Computed values

At the PBE level, B at the Si position in monoclinic GeN2OSi (P21) (16.7% B) shows a total magnetic moment per cell of 1 μB and a largest on-site spin moment of 0.253 μB.

At the PBE level, Si at the P position (next to 1 Al and 3 Ga) in trigonal Al2GaP3 (P3m1) (8.33% Si) (remark: doubtful: the moment doesn't fit the electron count, so bands are partly filled on this k-mesh) shows a total magnetic moment per cell of 0.554 μB and a largest on-site spin moment of 0.080 μB.

According to revPBE, Ti at the Sb position (6-fold site) in a sheet of Bi2S3Sb2Te3 (1 in 4) (remark: doubtful) has a total magnetic moment per cell of 1 μB.

According to BLYP, N substituting for O in alpha-quartz GeO2 (P3121) (1 in 18) has a total magnetic moment per cell of 1 μB and a largest on-site spin moment of 0.587 μB.